Computed values

We ran r2SCAN+rVV10//rev-vdW-DF2 on B adatom on Mo(110) already carrying 8.9 Cl atoms/nm² (1.12 nm² cell) (remark: the same calculation in rev-vdW-DF2 missed its lab check on clean surfaces; the surface itself rearranges; the layer rearranges into a higher form than its reference, and a lower one may exist; an adsorbed atom has sunk below the surface) and found that its formation energy (against BH3(g) and H2(g)) is -0.27 eV and its change in adsorption energy from the clean surface (positive if weaker) is 0.81 eV.
We ran ωB97M-V//ωB97X-D3(BJ) on gas-phase fragmentation of the RuF₂Cl⁻ anion to Cl⁻ and neutral RuF₂ (remark: not checked against measurements) and found that its dissociation energy at 0 K is 2.03 eV.